Computed values

Al2Ti intermetallic (space group Immm, orthorhombic), in the Al2Cu lattice | r2SCAN | density of states within about 0.2 eV of the Fermi level: 1.070 states/eV per atom | mean Fermi velocity: 2.959 10⁵ m/s
MoCrC2Se2 (space group P2/m, monoclinic) | LDA | density of states within about 0.2 eV of the Fermi level: 0.474 states/eV per atom
Pt2Si (space group I4/mmm) | PBE (remark: without LO-TO splitting) | top optical phonon: 331 cm-1
Ba2TiPbO6 (space group Fm-3m) | AM05 | calculated smallest direct gap: 1.579 eV
Mg2CaHgO4 (magnesium calcium mercury oxide) (space group R3m, rhombohedral) | SevenNet-l3i5 (machine-learned potential) | volume: 12.1 Å³/atom
HfTiCo3GeSi3 (space group Pm, monoclinic) | MACE-MPA-0 (machine-learned potential) (remark: doubtful: it relaxed to a cell whose proportions differ from the given one's by over 8%) | volume: 13.6 Å³/atom
InS (indium sulfide) (space group Fm-3m, cubic) | SCAN | density of states within about 0.2 eV of the Fermi level: 0.462 states/eV per atom | mean Fermi velocity: 8.095 10⁵ m/s
Cd2MgPb intermetallic (space group P63/mmc, hexagonal) | MACE-MPA-0 (machine-learned potential) (remark: doubtful: it relaxed to a cell whose proportions differ from the given one's by over 8%; without LO-TO splitting) | top optical phonon: 179 cm-1